According to r2SCAN+rVV10, a random alloy of PbSe0.489S0.511 (space group Fm-3m) has a heat of formation of -0.66 eV per atom. At the r2SCAN+rVV10 with HSE06 band edges level, Nb_V in Cu6NbTe8V (space group P-42m, tetragonal) (optimal growth conditions for forming the defect) shows an E_form at the VBM (q = 0) of 0.01 eV. According to HSE06, interstitial Cu in Mo2O4(P2O7) (space group Pnma) has a (+2/+1) level relative to the valence band maximum of 2.08 eV, a (+2/+1) level's depth below the conduction band minimum of 2.14 eV, a (+1/0) level relative to the valence band maximum of 3.56 eV and a (+1/0) level's depth below the conduction band minimum of 0.66 eV. At the HSE06 level, a thulium mononitride(110) slab (space group Fm-3m, cubic) (outermost layer half a plane of TmN, subsurface TmN, from the bulk band edges) (remark: 4f levels left out) shows a VBM depth below vacuum of 3.86 eV. According to HSE06, I_Te in cadmium(II) telluride has a (+1/0) level relative to the valence band maximum of 1.56 eV and a (+1/0) level's depth below the conduction band minimum of 0.01 eV. In the lab, CdTe (F-43m) shows a defect level below the conduction band of 14.8 meV (for I, donor, Te site, Hall effect) and a defect level below the conduction band of 14 meV (for I, donor, Te site, photoluminescence). According to HSE06, a Nb4O15Sr5(01-11) slab (space group P-3c1, trigonal) (outermost layer SrO2 (out of SrO3), subsurface O (out of SrO3) and O, from the bulk band edges) has a VBM depth below vacuum of 6.24 eV. According to r2SCAN+rVV10 with HSE06 band edges, Zn vacancy in Zn4TeSe3 (space group P-43m) (remark: further charges may be stable) has a (-1/-2) level relative to the valence band maximum of 0.93 eV and a (-1/-2) level's depth below the conduction band minimum of 1.20 eV. At the r2SCAN level, a BiIrO6Sr2(0001) slab (space group R-3, rhombohedral) (outermost layer half a plane of Bi, subsurface Sr, from the bulk band edges) shows an electron affinity of 3.15 eV.